With r2SCAN, we obtain for Mg2Pd8Si (space group No. 71) an average Bader volume of Mg of 5.4 Å³, an average Bader volume of Pd of 18.5 Å³ and an average Bader volume of Si of 9.4 Å³.
With r2SCAN, we obtain for In3Ga4 (space group No. 139) an average Bader volume of In of 24.1 Å³ and an average Bader volume of Ga of 19.6 Å³.
Calculations on Ba3Ag3Zn (space group No. 12) with r2SCAN yield an average Bader volume of Ba of 32.6 Å³, an average Bader volume of Ag of 36.2 Å³ and an average Bader volume of Zn of 26.1 Å³.
With r2SCAN, we obtain for Hf2NbMn3 (space group Amm2) an average Bader volume of Hf of 16.3 Å³, an average Bader volume of Nb of 19.1 Å³ and an average Bader volume of Mn of 16.5 Å³.
With r2SCAN, we obtain for CrZn3 (space group No. 139) an average Bader volume of Cr of 12.8 Å³ and an average Bader volume of Zn of 14.7 Å³.
Calculations on Hf2Ta3Ge4 (space group P21/c) with r2SCAN yield an average Bader volume of Hf of 14.9 Å³, an average Bader volume of Ta of 15.7 Å³ and an average Bader volume of Ge of 19.4 Å³.
Calculations on La2Cu(SeO3)4 (space group No. 14) with r²SCAN+U yield an average Bader volume of La of 17.6 Å³, an average Bader volume of Cu of 13.7 Å³, an average Bader volume of Se of 17.8 Å³ and an average Bader volume of O of 14.5 Å³.
With r2SCAN, we obtain for Gd3NiSi2 (space group No. 62) an average Bader volume of Gd of 19.9 Å³, an average Bader volume of Ni of 18.0 Å³ and an average Bader volume of Si of 28.4 Å³.
With r2SCAN, we obtain for ZrNiZnAl (space group No. 216) an average Bader volume of Zr of 13.9 Å³, an average Bader volume of Ni of 17.9 Å³, an average Bader volume of Zn of 17.0 Å³ and an average Bader volume of Al of 11.3 Å³.
With r2SCAN, we obtain for YRh4Al8 (space group No. 139) an average Bader volume of Y of 15.1 Å³, an average Bader volume of Rh of 27.1 Å³ and an average Bader volume of Al of 9.8 Å³.
Calculations on SrB2O4 (space group No. 14) with r2SCAN yield an average Bader volume of Sr of 16.3 Å³, an average Bader volume of B of 1.2 Å³ and an average Bader volume of O of 13.0 Å³.
Calculations on SnV4Te8 (space group No. 216) with r²SCAN+rVV10 yield an average Bader volume of Sn of 26.2 Å³, an average Bader volume of V of 12.2 Å³ and an average Bader volume of Te of 35.6 Å³.
With r2SCAN, we obtain for Ba2Cu2Al3 (space group No. 12) an average Bader volume of Ba of 28.9 Å³, an average Bader volume of Cu of 24.2 Å³ and an average Bader volume of Al of 19.2 Å³.
Calculations on Li(H2S)(SH) (space group C2/m) with r²SCAN+rVV10 yield an average Bader volume of Li of 3.7 Å³, an average Bader volume of H of 6.6 Å³ and an average Bader volume of S of 35.3 Å³.
Calculations on Y2ZrIr4Ga3 (space group No. 115) with r2SCAN yield an average Bader volume of Y of 15.5 Å³, an average Bader volume of Zr of 14.2 Å³, an average Bader volume of Ir of 25.1 Å³ and an average Bader volume of Ga of 14.2 Å³.
With r²SCAN+rVV10, we obtain for SrAl4Se7 (space group No. 31) an average Bader volume of Sr of 23.6 Å³, an average Bader volume of Al of 6.1 Å³ and an average Bader volume of Se of 38.0 Å³.